Simulation summary

DFT (r2SCAN) predicts that the (11-20) facet of ordered AlAs0.25Sb0.75 (R3m) (thickness t = 4.3 Å) has an ionization energy of 5.52 eV.

HSE03 gives a nanosheet of PtSn3S2Se6 (remark: doubtful) an ionization energy of 6.36 eV.

DFT (PBE) predicts that the (10-10) facet of CdPbTe2 (R-3m) (thickness t = 7.8 Å) has an ionization energy of 4.91 eV.

DFT (LDA) predicts that the (0 1 0) facet of ZnGeN2 (P21/c) (thickness t = 9.6 Å) has an ionization energy of 6.16 eV.

DFT (PBE) predicts that the (1 0 0) facet of GeHfO4 (Cmmm) (thickness t = 13.1 Å) has an ionization energy of 7.81 eV.

RPBE+D3 gives the (010) surface of In2AlPAs2 (Cm) (6.3 Å film) an ionization energy of 5.12 eV.

PBE+D3 gives the (0 1 0) facet of Hg6SeTe5 (Cm) (thickness t = 6.8 Å) an ionization energy of 4.85 eV.

DFT (r2SCAN) gives a nanosheet of Sn2ZrSe6 an ionization energy of 6.25 eV.

HSE06+D3(BJ) predicts that the (11-20) facet of Ga2SiTe (P3m1) (thickness t = 6.2 Å) has an ionization energy of 5.33 eV.

DFT (PBEsol) gives the (10-10) facet of Pb6S5Se (P-3m1) (thickness t = 7.3 Å) an ionization energy of 5.11 eV.

DFT (PBE) gives the (0 1 0) facet of GeSi2N4 (P21/m) (thickness t = 5.9 Å) an ionization energy of 6.33 eV.

HSE06@PBE predicts that a sheet of MgCd2Cl6 (P-31m) (2 layers) has an ionization energy of 8.88 eV.

DFT (r2SCAN) predicts that a thin film exposing the (110) face of KCl (thickness ≈ 9 Å, Na substituted for the outermost K) has an ionization energy of 6.62 eV.

DFT (PBE) predicts that a nanosheet of ordered MoS0.5SeTe0.5 (P21/m) (2L) has an ionization energy of 5.18 eV.

DFT (PBE) gives the (11-20) facet of w-BN (thickness t = 5.1 Å) an ionization energy of 6.45 eV.

DFT (PBE) predicts that the (0 1 0) facet of TiGeO4 (Cmmm) (thickness t = 6.4 Å) has an ionization energy of 7.85 eV.

r2SCAN+D3(BJ)-ATM gives a nanosheet of ZrS3 an ionization energy of 6.30 eV.

DFT (r2SCAN) gives the (010) surface of InGa3AsPSb2 (Cm) (8.4 Å film) an ionization energy of 5.03 eV.

DFT (PBE) gives the (1 0 0) facet of ordered Sn0.5Si0.5O2 (P-421m) (thickness t = 6.8 Å) an ionization energy of 7.65 eV.

DFT (PBE) gives the (1 0 0) facet of TiO2-II (thickness t = 4.5 Å) an ionization energy of 7.91 eV. When TiO2 (phase not stated) is measured, the ionisation energy is 7.3 eV.

PBE+D3(BJ) predicts that a nanosheet of ordered Hf0.5Zr0.5S2 (P2/m) (1 ML) has an ionization energy of 6.36 eV.

DFT (LDA) predicts that the (0001) surface of alpha-quartz SiO2 (P3121) (9.1 Å film) has an ionization energy of 8.38 eV. Experiment gives SiO2 (amorphous) an ionisation energy of 9.4 eV.

DFT (r2SCAN) predicts that the (0 0 1) facet of B1 MgTe (thickness t = 11.9 Å) has an ionization energy of 5.28 eV.

HSE06@PBE predicts that the (0 1 0) facet of scotlandite (PbSO3) (thickness t = 8.0 Å) has an ionization energy of 6.79 eV.

DFT (PBEsol) gives the (11-20) surface of B2NP (P3m1) (7.2 Å film) an ionization energy of 4.92 eV.

rSCAN gives a sheet of Al3BN4 an ionization energy of 5.63 eV.

PBE0@PBE predicts that the (0 0 1) facet of zabuyelite (Li2CO3) (thickness t = 11.5 Å) has an ionization energy of 7.92 eV.

HSE06@PBE predicts that the (1 1 1) facet of antifluorite K2S (thickness t = 4.2 Å) has an ionization energy of 3.89 eV.

revPBE+D3(BJ) predicts that a sheet of BiSb3Te6 (Cm) (2 layers) has an ionization energy of 4.71 eV.

hybrid DFT (HSE06) predicts that a nanosheet of GeSb2Se2Te2 (remark: doubtful) has an ionization energy of 6.25 eV.

DFT (LDA) gives the (11-20) surface of CdHgSSe (R3m) (6.3 Å film) an ionization energy of 5.69 eV.

PBE+D3(BJ) predicts that the (0001) facet of epsilon-In2S3 (thickness t = 11.7 Å) has an ionization energy of 6.86 eV.